[r2SCAN+rVV10] ferroelectric t-PbZr0.5Ti0.5O3(001) (P4mm) between (001)-oriented silver plates with no voltage across them, 17 cation planes thick, ending in PbO, ordered alloy, fcc Ag strained to fit the film, single domain, planes counted from the interface that the polarization points away from (remark: not checked against measurements; an interface reacted): average cation Bader charge in cation layer 13 = 1.40 e, average cation Bader charge in cation layer 14 = 2.46 e, average cation Bader charge in cation layer 15 = 1.40 e, average cation Bader charge in cation layer 16 = 2.45 e, average cation Bader charge in cation layer 17 = 0.96 e
[r2SCAN+rVV10] ferroelectric t-BaTiO3(001) (P4mm) between (001)-oriented palladium plates with no voltage across them, 17 cation planes thick, ending in BaO, fcc Pd strained to fit the film, abrupt single-domain model, planes counted from the interface that the polarization points away from (remark: not checked against measurements): average cation Bader charge in cation layer 13 = 1.56 e, average cation Bader charge in cation layer 14 = 2.29 e, average cation Bader charge in cation layer 15 = 1.56 e, average cation Bader charge in cation layer 16 = 2.27 e, average cation Bader charge in cation layer 17 = 1.51 e